{"formula": "BaTiMnSb2O", "sg": "Pmmm", "xc": "r2SCAN meta-GGA", "lowest optical phonon at the zone centre (negative if imaginary) [cm⁻¹]": 74.03}
{"formula": "FeCd2Ag", "sg": "P4/mmm", "xc": "DFT (PBEsol)", "lowest optical phonon at the zone centre (negative if imaginary) [cm⁻¹]": 80.51}
{"formula": "VMnAl2 intermetallic", "sg": "F-43m", "xc": "HSE06 hybrid DFT", "lowest optical phonon at the zone centre (negative if imaginary) [cm⁻¹]": 176.7}
{"formula": "Y2Pt2Cu intermetallic", "sg": "Immm", "xc": "PET-OMat-S (machine-learned potential)", "lowest optical phonon at the zone centre (negative if imaginary) [cm⁻¹]": 68.63}
{"formula": "CsRbGe2F6", "sg": "Pm", "case": "on the lattice of CsKGe2F6", "xc": "HSE06 hybrid DFT", "lowest optical phonon at the zone centre (negative if imaginary) [cm⁻¹]": 36.48}
{"formula": "tungsten aluminum oxide WAlO4", "sg": "C2/m", "case": "+1% biaxial strain in the (001) plane", "xc": "HSE06 hybrid DFT", "lowest optical phonon at the zone centre (negative if imaginary) [cm⁻¹]": 157.1}
{"formula": "CdI2-type palladium ditelluride", "xc": "PET-OMat-S (machine-learned potential)", "lowest optical phonon at the zone centre (negative if imaginary) [cm⁻¹]": 73.50}
{"formula": "CaCu2S4Si", "sg": "I-42m", "case": "+1.6% uniaxial strain along [100], other dimensions held", "xc": "r2SCAN meta-GGA", "lowest optical phonon at the zone centre (negative if imaginary) [cm⁻¹]": 69.91, "mean electronic relative permittivity": 6.104, "long-wavelength refractive index (mean over directions)": 2.471}
{"formula": "NaTl3Br4", "sg": "Cmmm", "case": "+3% uniaxial strain along [010]", "xc": "DFT (PBEsol)", "lowest optical phonon at the zone centre (negative if imaginary) [cm⁻¹]": 21.56, "mean electronic relative permittivity": 4.676, "long-wavelength refractive index (mean over directions)": 2.163}
{"formula": "BeCdSeTe", "sg": "Pmm2", "case": "+1.5% biaxial strain in the (100) plane", "xc": "DFT-LDA", "lowest optical phonon at the zone centre (negative if imaginary) [cm⁻¹]": 67.89}
{"formula": "Lu2S2Se", "sg": "Immm", "xc": "DFT (PBEsol)", "lowest optical phonon at the zone centre (negative if imaginary) [cm⁻¹]": 55.90, "mean electronic relative permittivity": 7.020, "long-wavelength refractive index (mean over directions)": 2.650}
{"formula": "HfS2", "sg": "R-3m", "case": "at 1 GPa", "xc": "rev-vdW-DF2", "lowest optical phonon at the zone centre (negative if imaginary) [cm⁻¹]": 144.6}
{"formula": "CoBiS", "sg": "Pmn21", "xc": "HSE06 hybrid DFT", "lowest optical phonon at the zone centre (negative if imaginary) [cm⁻¹]": 91.05}
{"formula": "ScGa2Al2N5", "sg": "R3m", "case": "+1% biaxial strain in the (0001) plane, other dimensions held", "xc": "r2SCAN meta-GGA", "lowest optical phonon at the zone centre (negative if imaginary) [cm⁻¹]": 69.76}
{"formula": "AgAlTe2", "sg": "Pmn21", "case": "-0.8% biaxial strain in the (100) plane", "xc": "DFT (PBEsol)", "lowest optical phonon at the zone centre (negative if imaginary) [cm⁻¹]": 21.23}
{"formula": "pyrite-type SiO2", "sg": "Pa-3", "measured": "SiO2 (amorphous): electronic permittivity = 2.1; SiO2 (amorphous, fused quartz): refractive index = 1.46 (visible); SiO2 (quartz, P3121): size of the birefringence = 0.009 (amethyst quartz)", "xc": "AM05", "lowest optical phonon at the zone centre (negative if imaginary) [cm⁻¹]": 320.6, "mean electronic relative permittivity": 4.024, "long-wavelength refractive index (mean over directions)": 2.006, "birefringence (extraordinary less ordinary index)": 0.000}